Calculated properties

compound, space group, case, functional, remark, result
Zr₄AsN₂S, P-6m2, -, revTPSS, -, electronic density of states near the Fermi level (within about 0.2 eV) 0.378 states/eV per atom
Mo₂Ru₂CoIrSi₆, Fmm2, "[010], [001] shear strain component = +3.6%", optB86b-vdW, -, theoretical band gap 0.0 eV
SrPbHg₂O₂S₂, P3m1, -, rVV10, without LO-TO splitting, highest phonon wavenumber at q = 0 (without LO–TO splitting) 456 cm-1
ReRh2, Cmcm, -2% biaxial strain in the (010) plane, r2SCAN meta-GGA, -, longest center-to-vertex distance in the Re coordination polyhedron 2.744 angstrom; εzz (z normal to the (010) plane) 1.460 %
HfAg, P4/nmm, -, r2SCAN meta-GGA, -, electronic density of states near the Fermi level (within about 0.4 eV) 0.484 states/eV per atom; maximum phonon frequency at Γ (simulation cell) 163.4 cm-1
TiBrCl2, P1, -, HSE06+D3(BJ), -, max. atomic spin moment ms 0.879 μ_B
ullmannite-type IrSbSe, -, -, DFT (PBEsol), -, VRH shear modulus G 87.60 GPa; VRH-averaged elastic modulus E 220.1 GPa; elastic stiffness c11 297.4 GPa; elastic stiffness c12 77.23 GPa; elastic stiffness c44 75.15 GPa
Ti₂CuAg₃, P-6m2, under biaxial strain of -1.5% in the (11-20) plane, HSE06 hybrid DFT, -, electronic density of states near the Fermi level (within about 0.2 eV) 0.570 states/eV per atom; ΔE vs. the undeformed cell 5.333 meV/atom; avg. in-plane stress (+ = tension) -3.789 GPa